compound & system & theory & remark & contribution of the gas-phase electronic energy to Δ‡G at T = 25 °C [kJ mol⁻¹] & implicit solvation contribution to the free energy barrier at 25 °C [kJ mol⁻¹] & ΔZPE term of the free-energy barrier ΔG‡ at 25 °C [kJ mol⁻¹] & thermal enthalpy term in the activation free energy at 25 °C [kJ mol⁻¹] & activation entropy term −TΔS‡ at 25 °C [kJ mol⁻¹] \\
\hline
aqueous cleavage of the Si-O bond of Si(C3H7)(OH)2-OSiH3 (a cluster model of a low-k film or a silane's monolayer) by acid hydrolysis with H3O⁺ & 3 further explicit waters, etchant at 1 mol/L, associative path & ωB97M-V/SMD//B3LYP-D4 & this method missed its lab check; probably too high, as the hydronium must stay beside the bond & -22.6 & 47.2 & 5.9 & -4.8 & 63.6 \\
the aqueous oxidation of the Ge-Si bond of GeH2(OH)-SiH3 (a cluster model of SiGe) by H2O2 & 3 further explicit waters, etchant at 1 mol/L, multistep oxidation & ωB97M-V/SMD//B3LYP-D4 & this method missed its lab check; ωB97M-V's barriers for Ge and SiGe are far above those from measured etch rates & -30.0 & 73.9 & 2.1 & -1.1 & 50.8 \\
SiH(OH)$_{2}$–OSiH$_{3}$ + H2O reaction in aqueous solution (Si–O cleavage, cluster model of hydrogen silsesquioxane) & 3 further explicit waters, in pure water, associative path & ωB97M-V/SMD//B3LYP-D4 & this method missed its lab check & 13.0 & 8.1 & 12.8 & -5.0 & 54.0 \\
aqueous cleavage of the B-O bond of B(OH)2-OPO(OH)2 (a cluster model of borophosphosilicate glass) by F⁻ & 3 further explicit waters, etchant at 1 mol/L, associative path & ωB97M-V/SMD//B3LYP-D4 & this method missed its lab check & 69.2 & -31.5 & -2.7 & 1.3 & -3.5 \\